At the DFT-HSE06 level, K3PaF7 (Cm) shows a calculated lowest direct bandgap of 3.02 eV.
According to DFT-HSE06, K5TlBr6 (C2/m) has a calculated lowest direct bandgap of 5.05 eV, a calculated band gap with SOC of 4.72 eV and a calculated smallest direct gap including spin–orbit coupling (SOC) of 4.72 eV.
At the DFT-HSE06 level, KCuZrF7 (Cmcm) shows a calculated lowest direct bandgap of 5.03 eV.
At the DFT-HSE06 level, ZrIn3Sc3Se8 (R-3m, no. 166) shows a calculated lowest direct bandgap of 0.32 eV, a calculated band gap with SOC of 0.27 eV and a calculated smallest direct gap including spin–orbit coupling (SOC) of 0.30 eV.